Calculated properties

CuGa2Ir (Cmme)
functional: r2SCAN
Im ε_inter at ħω = 0.5 eV: 3.4
Im ε_inter at ħω = 0.75 eV: 7.3
Im ε_inter at ħω = 1 eV: 12
Im ε_inter at ħω = 1.25 eV: 17
Im ε_inter at ħω = 1.5 eV: 25
Im ε_inter at ħω = 2 eV: 24

La2Pd5Si2 (P4/mmm)
functional: r2SCAN
Im ε_inter at ħω = 3 eV: 9.6
Im ε_inter at ħω = 5 eV: 9.7

InLa2Pd9 (Cmmm)
functional: r2SCAN
Im ε_inter at ħω = 3 eV: 12
Im ε_inter at ħω = 5 eV: 6.5

La4N5Zr (I4)
functional: r2SCAN
Im ε_inter at ħω = 0.5 eV: 12
Im ε_inter at ħω = 0.75 eV: 2.9
Im ε_inter at ħω = 1 eV: 2.4
Im ε_inter at ħω = 1.25 eV: 1.1
Im ε_inter at ħω = 1.5 eV: 1.1
Im ε_inter at ħω = 2 eV: 2.2

Au2BaLaSb2 (P6_3/mmc)
functional: r2SCAN+rVV10
Im ε_inter at ħω = 3 eV: 12
Im ε_inter at ħω = 5 eV: 9.0

GeNbS2 (P6_3/mmc)
functional: r2SCAN
Im ε_inter at ħω = 3 eV: 12
Im ε_inter at ħω = 5 eV: 13

La4Mg3Ni2 (P2/m)
functional: r2SCAN
Im ε_inter at ħω = 0.5 eV: 68
Im ε_inter at ħω = 0.75 eV: 53
Im ε_inter at ħω = 1 eV: 39
Im ε_inter at ħω = 1.25 eV: 27
Im ε_inter at ħω = 1.5 eV: 21
Im ε_inter at ħω = 2 eV: 18

CGa2Ti6 (Fm-3m)
functional: r2SCAN
Im ε_inter at ħω = 0.5 eV: 84
Im ε_inter at ħω = 0.75 eV: 35
Im ε_inter at ħω = 1 eV: 20
Im ε_inter at ħω = 1.25 eV: 19
Im ε_inter at ħω = 1.5 eV: 21
Im ε_inter at ħω = 2 eV: 21

BCoRe (Pnma)
functional: r2SCAN
Im ε_inter at ħω = 0.5 eV: 81
Im ε_inter at ħω = 0.75 eV: 42
Im ε_inter at ħω = 1 eV: 47
Im ε_inter at ħω = 1.25 eV: 46
Im ε_inter at ħω = 1.5 eV: 51
Im ε_inter at ħω = 2 eV: 37

Sc3MoAl8 (R3m)
functional: r2SCAN
Im ε_inter at ħω = 3 eV: 18
Im ε_inter at ħω = 5 eV: 11

Nb2NiSe4Te2 (C2/m)
functional: r2SCAN+rVV10
Im ε_inter at ħω = 0.5 eV: 17
Im ε_inter at ħω = 0.75 eV: 6.5
Im ε_inter at ħω = 1 eV: 9.4
Im ε_inter at ħω = 1.25 eV: 9.8
Im ε_inter at ħω = 1.5 eV: 11
Im ε_inter at ħω = 2 eV: 11

ZrRuSi (P-62m)
functional: r2SCAN
Im ε_inter at ħω = 3 eV: 21
Im ε_inter at ħω = 5 eV: 10

Ag2Au6Sb (Cmmm)
functional: r2SCAN
Im ε_inter at ħω = 0.5 eV: 94
Im ε_inter at ħω = 0.75 eV: 82
Im ε_inter at ħω = 1 eV: 58
Im ε_inter at ħω = 1.25 eV: 39
Im ε_inter at ħω = 1.5 eV: 24
Im ε_inter at ħω = 2 eV: 10

AgBa2GaN (P2_1/m)
functional: r2SCAN+rVV10
Im ε_inter at ħω = 3 eV: 7.6
Im ε_inter at ħω = 5 eV: 4.3

HfPd4Pt4 (I4/mmm)
functional: r2SCAN
Im ε_inter at ħω = 0.5 eV: 86
Im ε_inter at ħω = 0.75 eV: 52
Im ε_inter at ħω = 1 eV: 37
Im ε_inter at ħω = 1.25 eV: 35
Im ε_inter at ħω = 1.5 eV: 28
Im ε_inter at ħω = 2 eV: 22

Pd2Pt8Zr (C2/m)
functional: r2SCAN
Im ε_inter at ħω = 0.5 eV: 151
Im ε_inter at ħω = 0.75 eV: 101
Im ε_inter at ħω = 1 eV: 73
Im ε_inter at ħω = 1.25 eV: 57
Im ε_inter at ħω = 1.5 eV: 42
Im ε_inter at ħω = 2 eV: 26